DFT results

Formula, Symmetry, Method, Result
InLa3S6, #18, DFT-r2SCAN, averaged La self-IFC 118 N/m; averaged In self-IFC 127 N/m; averaged S self-IFC 96 N/m
O6RuSbSn, #102, DFT-r2SCAN, averaged Sn self-IFC 405 N/m; averaged Ru self-IFC 484 N/m; averaged Sb self-IFC 502 N/m; averaged O self-IFC 241 N/m